At the vdW-DF2 level, rutile MoO2 [P42/mnm] shows a near-Fermi-level density of states (DOS, window half-width ≈ 0.2 eV) of 0.358 states/eV per atom, a spin polarization near the Fermi level of 40.15 % and a maximum spin magnetic moment on a single atom of 1.754 Bohr magnetons. According to DFT (PBEsol), a (110)-oriented film of NbNi2Sn (thickness t ≈ 11 Å) has a near-Fermi-level density of states (DOS, window half-width ≈ 0.2 eV) of 0.582 states/eV per atom. At the DFT (PBEsol) level, TiMn2Al [Fm-3m] shows a near-Fermi-level density of states (DOS, window half-width ≈ 0.2 eV) of 0.575 states/eV per atom, an avg. Fermi velocity v_F of 1.836 10⁵ m/s, a spin polarization near the Fermi level of -86.92 % and a maximum spin magnetic moment on a single atom of 1.762 Bohr magnetons. At the r2SCAN meta-GGA level, cubic TaRu2Fe [Fm-3m] shows a near-Fermi-level density of states (DOS, window half-width ≈ 0.2 eV) of 0.301 states/eV per atom, an avg. Fermi velocity v_F of 4.801 10⁵ m/s, a spin polarization near the Fermi level of -26.51 % and a maximum spin magnetic moment on a single atom of 3.427 Bohr magnetons. According to DFT (PBEsol), tetragonal Co3Ga2Al(110) surface [P4/mmm] (d_slab = 4.0 Å) has a near-Fermi-level density of states (DOS, window half-width ≈ 0.2 eV) of 1.545 states/eV per atom, a spin polarization near the Fermi level of -60.99 % and a maximum spin magnetic moment on a single atom of 0.859 Bohr magnetons. At the DFT (PBEsol) level, a (100) film of PdAg3 (about 12 Å thick ({0001} on the underlying hexagonal axes)) shows a near-Fermi-level density of states (DOS, window half-width ≈ 0.2 eV) of 0.274 states/eV per atom. At the HSEsol level, a (001) film of CrAl12 (about 8 Å thick, with Zn for the outermost Al) shows a near-Fermi-level density of states (DOS, window half-width ≈ 0.2 eV) of 0.299 states/eV per atom and a maximum spin magnetic moment on a single atom of 3.243 Bohr magnetons. According to DFT (PBEsol), SnGe3 [Imm2] has a near-Fermi-level density of states (DOS, window half-width ≈ 0.2 eV) of 0.071 states/eV per atom. At the DFT (PBEsol) level, the (101) surface of Co5InAl4 [P4/mmm] (11.1 Å film) shows a near-Fermi-level density of states (DOS, window half-width ≈ 0.2 eV) of 0.647 states/eV per atom and a maximum spin magnetic moment on a single atom of 1.487 Bohr magnetons. According to DFT-LDA, a (0001) film of Ta2Nb5 (about 13 Å thick ({111} on the underlying cubic axes)) has a near-Fermi-level density of states (DOS, window half-width ≈ 0.2 eV) of 1.199 states/eV per atom. According to r2SCAN meta-GGA, the (10-11) surface of Sc4Ir2Pt [R-3m] (11.5 Å film) has a near-Fermi-level density of states (DOS, window half-width ≈ 0.2 eV) of 0.698 states/eV per atom. According to OFR2, monoclinic Hf2Ta3 [C2/m] has a near-Fermi-level density of states (DOS, window half-width ≈ 0.2 eV) of 1.199 states/eV per atom. According to HSE06 hybrid DFT, hexagonal NiSn(10-11) surface [P6/mmm] (d_slab = 11.4 Å) has a near-Fermi-level density of states (DOS, window half-width ≈ 0.2 eV) of 0.398 states/eV per atom. According to DFT (PBEsol), monoclinic La3Co2Ga3(010) surface [C2/m] (d_slab = 4.4 Å) has a near-Fermi-level density of states (DOS, window half-width ≈ 0.2 eV) of 0.780 states/eV per atom. According to r2SCAN+SOC, V3Mo3Sb2 [R32] has a near-Fermi-level density of states (DOS, window half-width ≈ 0.2 eV) of 0.637 states/eV per atom. At the DFT (PBEsol) level, tetragonal Ta3Nb4(110) surface [I4/mmm] (d_slab = 11.6 Å) (remark: doubtful) shows a near-Fermi-level density of states (DOS, window half-width ≈ 0.2 eV) of 1.425 states/eV per atom.